formula; space group; theory; remark; net magnetization [Bohr magnetons per atom]
BaPdAs2; Cmcm; DFT (r2SCAN); -; 0.00
monoclinic BaLaO2; P21/m; DFT (r2SCAN); -; 0.00
monoclinic CaFe8In4V2O24; C2/m; r2SCAN+U; -; 0.00
SrMn2N2; I4/mmm; DFT (r2SCAN); -; 0.00
trigonal Sc2SiBr2; P-3m1; DFT (r2SCAN); -; 0.00
cubic LiZnSb; F-43m; r2SCAN+rVV10; -; 0.00
trigonal Ga2SnVO4; P3; r2SCAN+U+rVV10; the magnetic order is undecided; 0.25
tetragonal HfTiReAu; P4/nmm; DFT (r2SCAN); -; 0.00